First-principles data

HSE predicts that oxygen at an interstitial site near the junction of orthorhombic-phase HfO<sub>2</sub>(100) and amorphous SiO<sub>2</sub> (0.1 Å into the orthorhombic HfO2 from interface 1, bonded to 4 Hf at charge +1, bonded to 3 Hf at charge -2) (remark: one site in one model; the defect moves or rebonds away from this site; its depth differs with its charge; this method missed its lab check) has a CTL (0/-2) relative to the o-HfO<sub>2</sub> VBM of 2.66 eV, an E<sub>CBM</sub>(orthorhombic HfO<sub>2</sub>) − ε(0/-2) of 3.37 eV, a Fermi level above the amorphous SiO<sub>2</sub> VBM at which charge states 0 and -2 have equal formation energy of 3.23 eV and a depth of the (0/-2) defect level below the conduction band edge of amorphous SiO<sub>2</sub> of 4.24 eV.